DFT results

compound, space group, system, method, remark, result
Ti8Si2C3N3, No. 164, -, GGA-PBEsol, -, compression modulus 222 GPa
Ca2Cu3ZnGe4, P-4m2, "neutral Ca vacancy, 30-atom cell", r²SCAN, -, "avg. 1NN radial relaxation around the defect (+ outward, − inward) -0.020 angstrom; largest displacement of a host atom 0.047 angstrom"
Sc2Te3, R-3c, "(10-11) surface, 8.9 Å film", PET-OMat-S (machine-learned potential), -, surface energy per unit area 0.57 J m⁻²
InAl5, P4/mmm, "Ge substituting for Al (site 1 of 3), 1 in 20", GGA-PBEsol, -, energy of substitution 0.17 eV
MgZnGa6, P4/mmm, "neutral Ga vacancy (next to 8 Ga and 4 Mg), 32-atom cell, from the pure elements", LDA+SOC, doubtful: it includes the strain energy of another functional's geometry, energy of formation 0.26 eV
SrMgGaGe2, No. 119, -, GGA-PBEsol, -, enthalpy of formation -0.43 eV atom⁻¹
Ca2MnBr6, No. 12, "2D sheet, 2 layers", rVV10, doubtful, harmonic mean of the directional hole effective masses 1.038 m_0
ordered Sn0.0625Si0.9375, No. 156, "neutral Si interstitial (Si_i), 64-atom cell", GGA-PBEsol, doubtful: a label or description may not fit the structure that was computed, average DOS within approximately ±0.4 eV of the Fermi level 0.102 states/eV per atom
CaLaIrCu, Amm2, "(010) surface, 10.1 Å film", r²SCAN, -, surface energy per unit area 1.18 J m⁻²
Ru2PtNiAl4, No. 25, -, r²SCAN, -, calculated energy gap 0.00 eV
HfU3N4, No. 221, -, LDA (VWN), -, calculated energy gap 0.00 eV
VIrAl2, No. 225, "(110) face, 8.5 Å film", GGA-PBEsol, -, work function Φ 4.64 eV
MoFePtNi, No. 119, "(100) face, 3.6 Å film", r²SCAN, doubtful, average nearest-neighbor distance 2.491 angstrom; distance between the top and bottom atomic planes of the slab 2.042 angstrom; shortest interatomic contact 2.488 angstrom
LiSrP, P-6m2, -, HSE, -, calculated widest band gap in the vicinity of the Fermi level 1.430 eV; calculated highest occupied to lowest unoccupied eigenvalue gap 1.430 eV
Sn4BiTe5, No. 87, "(110) face, 7.0 Å film", r²SCAN, -, surface energy per unit area 0.23 J m⁻²
Ta3Pt4, No. 139, "(110) face, 11.9 Å film", r²SCAN, -, work function Φ 4.86 eV